Simulation summary

Formula  Space group  Case  Method  Remark  Result
intermetallic Ti<sub>4</sub>RhAg(110) slab  P4/mmm, No. 123  4.2 Å film  HSE  -  D(E) averaged from about 0.2 eV below to about 0.2 eV above E<sub>F</sub> 0.983 states/eV per atom
tantalum bismuth sulfide (Ta<sub>4</sub>BiS<sub>7</sub>)  C2/m, No. 12  close pair  r2SCAN+D3(BJ)  doubtful: the cells may differ in a second way, such as a distortion that only some of them made, so their differences needn't come from the stated change  shortest Bi–Bi distance 4.508 angstrom